DFT results

With LDA, we obtain for Pt₅Al₆ (Immm, no. 71) a formation enthalpy of -0.9 eV per atom. Calculations on MnFe₃Te₄ (P4̄2m, no. 111) with HSE06 (remark: doubtful: it includes the strain energy of another functional's geometry) yield a formation enthalpy of -0.2 eV per atom. With HSE06, we obtain for LaAu₅ (F4̄3m, no. 216) a formation enthalpy of -0.5 eV per atom. With MACE-MPA-0 (machine-learned potential), we obtain for Mg₂AgAuS₄ (Cmmm, no. 65) a formation enthalpy of -0.6 eV per atom. With vdW-DF-C09, we obtain for InGa₆Sb₇ (R3m, no. 160) (remark: doubtful: it includes the strain energy of another functional's geometry) a formation enthalpy of -0.1 eV per atom. Calculations on Ca2Ni6GaC (R-3m) with PBEsol yield a formation enthalpy of -0.3 eV per atom. With r2SCAN, we obtain for SrTiF₆ (R3̄m, no. 166) (remark: doubtful: it includes the strain energy of another functional's geometry) a formation enthalpy of -3.9 eV per atom. With SevenNet-0 (machine-learned potential), we obtain for Mg₆Rh₂Pt (P3̄m1, no. 164) a formation enthalpy of -0.5 eV per atom. With vdW-DF-C09, we obtain for Cu₂HgGeSe₃Te (Ama2, no. 40) (remark: doubtful: it includes the strain energy of another functional's geometry) a formation enthalpy of -0.1 eV per atom. With BEEF-vdW, we obtain for CuAgHgSnTe₄ (I4̄, no. 82) a formation enthalpy of -0.1 eV per atom. With PBEsol, we obtain for Rh₇Pt (Fmm2, no. 42) a formation enthalpy of 0.0 eV per atom. With r2SCAN, we obtain for Pb₅GeSe₃S₃ (P4/mmm, no. 123) a formation enthalpy of -0.6 eV per atom.